Compound	Case	Functional	Remark	Result
the gas-phase protolysis SiH3CH3 + H2 → SiH4 + CH4	-	ωB97M-V//ωB97X-D3(BJ)	this method missed its lab check on activation energies	Δ‡H at 298 K (singlet PES, referenced to separated reactants) 305.1 kJ/mol
the gas-phase abstraction Rh(C2H4)2(acac) + F → Rh(CH3C(O)CHC(CH2)O)(C2H4)2 + HF	acac: acetylacetonate	PBE0-D3(BJ)//ωB97X-D3(BJ)	the same calculation in ωB97M-V missed its lab check on activation energies	enthalpic barrier at 298 K from infinitely separated reactants along the doublet reaction path -116.6 kJ/mol